According to r²SCAN, YCl3O12 (space group No. 176) has a mean Bader basin volume (Y) of 12.0 Å³, a mean Bader basin volume (Cl) of 5.1 Å³ and a mean Bader basin volume (O) of 14.7 Å³.
At the r²SCAN level, MnRuRhSb (space group F-43m) shows a states at the Fermi level of 0.36 per eV per atom.
According to r²SCAN, Co2ScSi4 (space group No. 62) has a nearest neighbours (Co–Si) of 2.27 Å and a nearest neighbours (Sc–Si) of 2.68 Å.
According to r2SCAN+U, VTi3O8 (space group No. 21) has a mean electron effective mass of 5.90 m_e.
At the r²SCAN level, Cu3Se2S (space group Cmcm) shows a volume of 18.5 Å³/atom.
At the r²SCAN level, Au4Pd5V (space group No. 123) shows a states at Fermi level with spin-orbit coupling of 0.64 per eV per atom.
At the r²SCAN level, 2-MnP4 shows an elastic constant (C45) of 3.7 GPa, an elastic constant (C46) of 8.5 GPa and an elastic constant (C56) of -2.5 GPa.
According to r2SCAN+U, GaCoTlO4 (space group No. 74) has a formation energy of -1.37 eV/atom.